Calculated properties

According to PBEsol ΔSCF on r²SCAN+rVV10 geometries, a surface Zn atom (bonded to 3 O, and to N of the adsorbate; 1.2 Å below the adsorbate-free surface's top heavy atom) beside the adsorbed product of the step O-H* + Sn(NMe2)4 → O-Sn(NMe2)3* + HNMe2 on hydroxylated wurtzite ZnO(0001), with 5.6 bridging OH per nm² (coverage 0.92 per nm²) (remark: its lab check passed, but had no case like this; the slab has an unscreened polarization field; the slab's own field lowers the top's lines by roughly 0.2 eV against the substrate's; its calibration, in a metal, may not carry over; the product may have lower forms) has a Zn 2p3/2 core-level binding energy (CLBE, from the surface's pre-adsorption vacuum level, aligned to one measured peak) of 1024.20 eV.
At the PBEsol ΔSCF on r²SCAN+rVV10 geometries level, a surface Zn atom (bonded to 4 O; 1.6 Å below the adsorbate-free surface's top heavy atom) beside intact adsorbed SiH(NMe2)3 on bare, unpassivated amorphous InGaZnO₄ (adsorbed at an areal density of 0.86/nm²) (remark: its lab check passed, but had no case like this; one small patch, and a learned potential made the glass; its calibration, in a metal, may not carry over; at best metastable, as a reacted form is lower; a bond of the surface opens) shows a Zn 2p3/2 core-level binding energy (CLBE, from the surface's pre-adsorption vacuum level, aligned to one measured peak) of 1027.14 eV.